## C$_{10}$H$_{13}$ClN$_{6}$O$_{3}$ (P$\bar{1}$, no. 2)
r²SCAN+rVV10 results
mean Bader basin volume (C): 6.9 Å³
mean Bader basin volume (H): 4.4 Å³
mean Bader basin volume (O): 14.0 Å³
mean Bader basin volume (N): 16.3 Å³
mean Bader basin volume (Cl): 32.9 Å³

## double perovskite NdO$_{6}$SbSr$_{2}$
r2SCAN meta-GGA results
mean Bader basin volume (Sr): 16.9 Å³
mean Bader basin volume (Nd): 16.1 Å³
mean Bader basin volume (Sb): 8.9 Å³
mean Bader basin volume (O): 14.8 Å³

## EuO$_{4}$Ru (Pbcn, no. 60)
r2SCAN meta-GGA results
mean Bader basin volume (Eu): 15.9 Å³
mean Bader basin volume (Ru): 9.9 Å³
mean Bader basin volume (O): 13.9 Å³

## C$_{2}$H$_{10}$F$_{4}$MoN$_{2}$O$_{2}$ (P$\bar{1}$, no. 2)
r²SCAN+U+rVV10 results
mean Bader basin volume (N): 12.2 Å³
mean Bader basin volume (H): 3.7 Å³
mean Bader basin volume (Mo): 8.8 Å³
mean Bader basin volume (C): 7.7 Å³
mean Bader basin volume (O): 17.8 Å³
mean Bader basin volume (F): 15.1 Å³

## Al$_{2}$AuMg$_{6}$ (P$\bar{6}$2m, no. 189)
r2SCAN meta-GGA results
mean Bader basin volume (Mg): 7.5 Å³
mean Bader basin volume (Au): 45.0 Å³
mean Bader basin volume (Al): 44.7 Å³

## Rb2Tl3InCl6 (C2/m)
r²SCAN+rVV10 results
mean Bader basin volume (Rb): 28.0 Å³
mean Bader basin volume (Tl): 32.8 Å³
mean Bader basin volume (In): 31.8 Å³
mean Bader basin volume (Cl): 34.9 Å³

## AsCs$_{2}$NaS$_{4}$ (C2/m, no. 12)
r²SCAN+rVV10 results
mean Bader basin volume (Cs): 38.7 Å³
mean Bader basin volume (Na): 10.0 Å³
mean Bader basin volume (As): 14.2 Å³
mean Bader basin volume (S): 36.3 Å³

## CN$_{2}$S$_{3}$Sc$_{6}$ (C2/m, no. 12)
r2SCAN meta-GGA results
mean Bader basin volume (Sc): 9.7 Å³
mean Bader basin volume (C): 17.6 Å³
mean Bader basin volume (N): 15.7 Å³
mean Bader basin volume (S): 22.6 Å³

## PrSbTe (P4/nmm, no. 129)
r²SCAN+rVV10 results
mean Bader basin volume (Pr): 21.2 Å³
mean Bader basin volume (Sb): 31.4 Å³
mean Bader basin volume (Te): 38.1 Å³

## Pt$_{2}$ScZn$_{2}$ (P2$_{1}$/m, no. 11)
r2SCAN meta-GGA results
mean Bader basin volume (Sc): 9.7 Å³
mean Bader basin volume (Pt): 21.3 Å³
mean Bader basin volume (Zn): 12.6 Å³

## InPd$_{9}$V$_{2}$ (P4/mmm, no. 123)
r2SCAN meta-GGA results
mean Bader basin volume (V): 10.1 Å³
mean Bader basin volume (Pd): 16.2 Å³
mean Bader basin volume (In): 14.6 Å³

## Ga$_{4}$Mg (Imma, no. 74)
r2SCAN meta-GGA results
mean Bader basin volume (Mg): 6.3 Å³
mean Bader basin volume (Ga): 20.9 Å³

## AuO$_{2}$Rb (Cmcm, no. 63)
r2SCAN meta-GGA results
mean Bader basin volume (Rb): 26.9 Å³
mean Bader basin volume (Au): 23.2 Å³
mean Bader basin volume (O): 16.0 Å³

## AlGa$_{3}$Zn$_{3}$ (R$\bar{3}$, no. 148)
r2SCAN meta-GGA results
mean Bader basin volume (Zn): 15.2 Å³
mean Bader basin volume (Ga): 17.4 Å³
mean Bader basin volume (Al): 13.3 Å³

## PdRh$_{4}$Ti$_{5}$ (Pmmm, no. 47)
r2SCAN meta-GGA results
mean Bader basin volume (Ti): 9.9 Å³
mean Bader basin volume (Rh): 19.8 Å³
mean Bader basin volume (Pd): 20.6 Å³

## AuCo$_{2}$Ti$_{3}$ (P4/mmm, no. 123)
r2SCAN meta-GGA results
mean Bader basin volume (Ti): 10.4 Å³
mean Bader basin volume (Co): 16.8 Å³
mean Bader basin volume (Au): 22.5 Å³

## Al$_{3}$C$_{3}$Mo$_{4}$Ti$_{2}$ (C2/c, no. 15)
r2SCAN meta-GGA results
mean Bader basin volume (Ti): 9.6 Å³
mean Bader basin volume (Mo): 16.1 Å³
mean Bader basin volume (Al): 15.4 Å³
mean Bader basin volume (C): 9.9 Å³

## InMgSn (P2/m, no. 10)
r2SCAN meta-GGA results
mean Bader basin volume (Mg): 8.2 Å³
mean Bader basin volume (In): 29.8 Å³
mean Bader basin volume (Sn): 35.5 Å³

## BaCaF$_{7}$Ni (P2$_{1}$/c, no. 14)
r²SCAN+U results
mean Bader basin volume (Ba): 23.8 Å³
mean Bader basin volume (Ca): 11.6 Å³
mean Bader basin volume (Ni): 7.1 Å³
mean Bader basin volume (F): 13.9 Å³

## zircon-type HoO$_{4}$V
r2SCAN meta-GGA results
mean Bader basin volume (Ho): 12.5 Å³
mean Bader basin volume (V): 7.4 Å³
mean Bader basin volume (O): 14.7 Å³

## F$_{2}$La$_{2}$OSe (P6$_{3}$/m, no. 176)
r2SCAN meta-GGA results
mean Bader basin volume (La): 18.9 Å³
mean Bader basin volume (O): 13.2 Å³
mean Bader basin volume (Se): 33.1 Å³
mean Bader basin volume (F): 13.7 Å³

## BaGa$_{2}$Te$_{4}$ (I422, no. 97)
r²SCAN+rVV10 results
mean Bader basin volume (Ba): 29.1 Å³
mean Bader basin volume (Ga): 16.9 Å³
mean Bader basin volume (Te): 44.0 Å³

## O$_{3}$OsSr (C2/m, no. 12)
r2SCAN meta-GGA results
mean Bader basin volume (Sr): 16.9 Å³
mean Bader basin volume (Os): 14.5 Å³
mean Bader basin volume (O): 15.0 Å³

## ScPd2Si (Pnma)
r2SCAN meta-GGA results
mean Bader basin volume (Sc): 11.0 Å³
mean Bader basin volume (Pd): 19.7 Å³
mean Bader basin volume (Si): 13.6 Å³